Task: estimate the one-shot HSE06 on r²SCAN+rVV10 orbitals and geometries result for a free-standing (100) slab of polar orthorhombic (Pca21) Hf<sub>0.5</sub>Zr<sub>0.5</sub>O<sub>2</sub> with 6 cation layers (polar axis c, Hf and Zr in alternate planes, 1×2 cell, bare, doped with 1 N for O and 1 F for O per 51 Å² cell, dopants in the outermost cation layer at the face with the lower vacuum level before doping) (remark: not checked against measurements; the doped film is only metastable; the k-mesh can miss a band edge).
Answer: ionisation energy at the face with the higher vacuum level before doping 8.35 eV, E<sub>vac</sub> − E<sub>VBM</sub> at the face with the lower vacuum level before doping 7.77 eV, electron affinity at the face with the higher vacuum level before doping 3.28 eV, χ, face with the lower vacuum level pre-doping 2.71 eV and computed energy band gap (counting any surface states) 5.1 eV

Q: What does one-shot HSE06 on r²SCAN+rVV10 orbitals and geometries give for an unsupported (101) nanosheet comprising 8 cationic layers of m-HfO<sub>2</sub> (P21/c) (with 3 adsorbed H<sub>2</sub>O per face in a 41 Å² surface unit cell) (remark: not checked against measurements; sensitive to the arrangement of H; the k-mesh can miss a band edge)?
A: The IP (average of both sides) is 6.84 eV, the electron affinity averaged over both surfaces is 0.77 eV and the computed energy band gap (counting any surface states) is 6.1 eV.